When Ca₂Cd₃Se₄Te (Cm) is calculated with HSE06, the shortest distance from Cd to its first shell of neighbours is 2.701 Å and the longest distance from Cd to its first shell of neighbours is 3.033 Å.

When Mg₂ZnCdTe₄ (Pm) is calculated with r²SCAN, the shortest distance from Cd to its first shell of neighbours is 2.822 Å and the longest distance from Cd to its first shell of neighbours is 2.841 Å.